HSE06 on r²SCAN+rVV10 geometries run on antipolar orthorhombic (Pbca) HfO2 with La on 3.12% of the cation sites and P on 3.12% of the cation sites, stress-free, one quasi-random Hf30LaPO64 cell (remark: not checked against measurements) finished: computed band gap (counting any defect levels) = 5.61 eV
rev-vdW-DF2 run on the reaction CH3CH(CH3)OH* → CH3CH(CH3)O* + H* on Rh(111) precovered with 6.0 Cl per nm², 1.01 nm² cell (remark: this method missed its lab check on clean surfaces' barriers; any barrier to entering the layer is left out) finished: energy of the transition state relative to the gas-phase reactant = 0.27 eV
DD-PBE0 on HSE06 geometries run on wurtzite AlN (P63mc), Mg on Al's site next to a vacancy of N, charge -1, spin 1/2, about Cs symmetry, nucleus: Al with 3 N at 1.90 to 1.94 Å, 3.12 Å from the atom with the most spin, mean of 2 alike (remark: the isotropic part lacks core polarization) finished: isotropic ²⁷Al hyperfine coupling a = 90.0 MHz, axial ²⁷Al hyperfine coupling b (A∥ = a + 2b) = 11.7 MHz
r²SCAN-D4/SMD//B3LYP-D4 with no outer waters and a literature proton hydration energy run on ionization of [Au(CH2N5)(H2O)] in water to its conjugate base [Au(CH2N5)(OH)]⁻ and H⁺, ligand, in any protonation state: 5-aminotetrazolate (remark: the same calculation in ωB97M-V/SMD missed its lab check; the method's mean absolute error on like measurements is 4.0 log units) finished: pKa at 25 °C = 3.9
r²SCAN+rVV10 on rev-vdW-DF2 geometries run on hydroxylated alpha-Al2O3(1-102), 4.1 terminal OH nm⁻² and 4.1 bridging OH nm⁻², ordered monolayer of the aminosilane C22H49NSi (O-H* + R-SiMe2(NMe2) → O-SiMe2R* + HNMe2, R = octadecyl), surface density 2.74 molecules per nm², 2 in each cell (remark: not checked against measurements) finished: reaction energy per molecule (from the uncoated surface and the gas, negative if favourable) = -2.17 eV
HSE06 (relaxed in HSE06) + transition-state theory with r²SCAN prefactors run on H at an interstitial site in low-density amorphous InGaZnO4, ρ = 5.53 g cm⁻³, S8 (168-atom structural model) (remark: a learned potential made the glass; the activation energy is too high, to judge by measurements) finished: log10 of the defect's diffusivity in cm²/s (charge +1, at 100 °C) = -18.8, log10 of the defect's diffusivity in cm²/s (charge +1, at 200 °C) = -15.0, log10 of the defect's diffusivity in cm²/s (charge +1, at 300 °C) = -12.6, log10 of the defect's diffusivity in cm²/s (charge +1, at 400 °C) = -10.9
HSE06 on r²SCAN+rVV10 geometries run on α-In2Se3-type Al2Se3 monolayer, with sixfold metals and the middle anion centred (AbCaB), on the polar form's lattice (remark: not checked against measurements) finished: energy relative to the polar form = 295.13 meV per 5-atom cell
RPBE//rev-vdW-DF2 run on reaction CO* → C* + O* on Si-terminated NbSi2(10-12) precovered with 11.7 O per nm², slab area 1.53 × 10⁻¹⁴ cm² per cell (remark: the layer has a lower arrangement that the search missed; the surface itself rearranges; may include a further rebuilding of the surface) finished: energy of the transition state less that on the clean surface, both relative to the gas = -0.59 eV
GGA-PBEsol run on α-cristobalite SiO2(101) with 4.9 single silanols per nm², band of the Si-O stretch of OH bonded to Si (mixed with the bend of OH bonded to Si; motion of the slab's own bonds; 5 modes per cell) at the reacting site before the step O-SiMe3* + SiCl4 → O-SiCl3* + SiMe3Cl (earlier: SiMe3(NMe2) binds at O-H and loses NMe2 as HNMe2), 1.6 nm² cell (remark: not checked against measurements; rough, from few k-points) finished: infrared intensity (per cell, summed over both in-plane directions) = 490 km/mol
r²SCAN+rVV10 on rescaled r²SCAN geometries run on TiRu (Pm-3m), one F atom captured by the Ti monovacancy, 1 Ru and 4 Ti around F, a single Ru shifted from its regular site to one normally occupied by Ti, counting the energy to form the vacancy, F uptake from HF giving off H2, removed Ti placed in a pure Ti reservoir (remark: not checked against measurements) finished: solution energy (without zero-point energy) = 5.06 eV, solution energy (with zero-point energy from r2SCAN) = 5.01 eV
PBEsol ΔSCF on r²SCAN+rVV10 geometries run on bare Ir(111), surface Ir atom (bonded to 9 Ir, and to Mo of the adsorbate; 0.2 Å above the adsorbate-free surface's top heavy atom; one of 2 alike) beside the adsorbed product of the step MoCl4* → MoCl3* + Cl* (earlier: MoCl5 dissociates at its bond to Cl), coverage 0.98 per nm² (remark: its lab check passed, but had no case like this; the product may have lower forms) finished: core-level Ir 4f7/2 binding energy (from the Fermi level, calibrated to one measured line) = 60.64 eV, core-level Ir 4f7/2 binding-energy shift (relative to the substrate's own line) = -0.17 eV
HSE06 hybrid DFT run on 4H-SiC, point defect Nb(Si), 4H polytype, charge 0, spin 1/2, on the quasi-cubic site of Si, about C1 symmetry, nucleus: Nb with 4 C at 2.02 to 2.12 Å, part of the defect and with the most spin (remark: transition-metal guests' couplings missed their lab check; not fully relaxed; much of the isotropic part may be the PAW potential's error; the PAW potential put a test molecule's isotropic part far off; the orbital term is left out, and may be large) finished: principal ⁹³Nb hyperfine value (smallest in size) = -26.8 MHz, principal ⁹³Nb hyperfine value (middle in size) = -94.1 MHz, principal ⁹³Nb hyperfine value (largest in size) = -282 MHz, core-polarization part of the isotropic ⁹³Nb hyperfine coupling = -36.1 MHz
B3LYP-D4/C-PCM run on the third transition state in the aqueous cleavage of the In-Sb bond of InCl2(H2O)-SbH2 (a cluster model of InSb) by HBr, 3 further explicit waters, etchant at 1 mol/L, its parts already together, a path on which the metal first binds the new group; at this point: In-Sb breaks finished: magnitude of the imaginary frequency = 31 cm-1
HSE06 hybrid DFT run on interstitial O near the interface of amorphous SiO2 on amorphous InGaZnO4 (model 2), 5.2 Å into the amorphous InGaZnO4 from interface 2, bonded to 1 O at charge +2, bonded to 1 Si + 2 Zn at charge -2, Fermi level at the VBM of amorphous InGaZnO4, against O2 molecules (remark: one site in one model; its depth differs with its charge; not checked against measurements) finished: formation energy (charge +2) = -0.55 eV, formation energy (charge +1) = 0.10 eV, formation energy (charge -1) = 3.01 eV, formation energy (charge -2) = 4.44 eV
rev-vdW-DF2 run on HCOO on the (0001) surface of ruthenium precovered with 5.9 CH3 species per nm², slab area 1.02 × 10⁻¹⁴ cm² per cell finished: net Bader charge on the adsorbate = -0.64 e, work function change on adsorption = 0.22 eV, highest harmonic wavenumber of the adsorbate = 2924 cm-1
transition-state theory on PBEsol with r²SCAN+rVV10's prefactor run on lone Zn adatom at a step of Al(100) whose edge runs along a close-packed row (remark: the same calculation in r2SCAN+rVV10 missed its lab check on barriers) finished: rate per path of hopping on the terrace (25 °C) = 110 s⁻¹, rate per path of hopping on the terrace (100 °C) = 15000 s⁻¹, rate per path of hopping on the terrace (250 °C) = 4.4e+06 s⁻¹, rate per path of hopping on the terrace (400 °C) = 1e+08 s⁻¹